Calculated properties

anisotropic Eliashberg theory in r2SCAN gives HoYRu₂B₄ in Pmc2₁ a superconducting transition temperature from anisotropic Eliashberg theory with the r2SCAN functional of 21.3 K.

anisotropic Eliashberg theory in r2SCAN gives NaPd₂Te₃ in R3m a superconducting transition temperature from anisotropic Eliashberg theory with the r2SCAN functional of 2.3 K.

anisotropic Eliashberg theory in r2SCAN predicts that ordered Cu₂Se₂.₅S₀.₅ in Pmmn has a superconducting transition temperature from anisotropic Eliashberg theory with the r2SCAN functional of 3.2 K.

anisotropic Eliashberg theory in r2SCAN gives TaNb₆Al in Pm3̄ a superconducting transition temperature from anisotropic Eliashberg theory with the r2SCAN functional of 3.4 K.

anisotropic Eliashberg theory in r2SCAN gives Zr₂O₃ in P4₂/nmc a superconducting transition temperature from anisotropic Eliashberg theory with the r2SCAN functional of 1.9 K.

anisotropic Eliashberg theory in r2SCAN gives ScHf₃C₄ in Pm3̄m a superconducting transition temperature from anisotropic Eliashberg theory with the r2SCAN functional of 0.0 K.

anisotropic Eliashberg theory in r2SCAN predicts that SrGaSn in P6̄m2 has a superconducting transition temperature from anisotropic Eliashberg theory with the r2SCAN functional of 0.4 K.

anisotropic Eliashberg theory in r2SCAN predicts that Cu₁₄GaGe in Amm2 has a superconducting transition temperature from anisotropic Eliashberg theory with the r2SCAN functional of 0.0 K.

anisotropic Eliashberg theory in r2SCAN gives Na₂LiMgB₆C₆ in Cm a superconducting transition temperature from anisotropic Eliashberg theory with the r2SCAN functional of 64.6 K.

anisotropic Eliashberg theory in r2SCAN gives Tm₅Pb₃Ge in P6₃/mcm a superconducting transition temperature from anisotropic Eliashberg theory with the r2SCAN functional of 0.5 K.

anisotropic Eliashberg theory in r2SCAN predicts that Ti₆SiC₄ in Cmcm has a superconducting transition temperature from anisotropic Eliashberg theory with the r2SCAN functional of 0.0 K.

anisotropic Eliashberg theory in r2SCAN predicts that Ti₂MoC₂ in C2/m has a superconducting transition temperature from anisotropic Eliashberg theory with the r2SCAN functional of 2.4 K.

anisotropic Eliashberg theory in r2SCAN predicts that Hf6NbN7 in R-3 has a superconducting transition temperature from anisotropic Eliashberg theory with the r2SCAN functional of 17.3 K.

anisotropic Eliashberg theory in r2SCAN predicts that TiNb2C3 in P-3m1 has a superconducting transition temperature from anisotropic Eliashberg theory with the r2SCAN functional of 9.5 K.

anisotropic Eliashberg theory in r2SCAN gives SrCa₃Al₂Si₆ in P3̄m1 a superconducting transition temperature from anisotropic Eliashberg theory with the r2SCAN functional of 3.5 K.

anisotropic Eliashberg theory in r2SCAN predicts that Tb6IrSe5 in C2/m has a superconducting transition temperature from anisotropic Eliashberg theory with the r2SCAN functional of 0.9 K.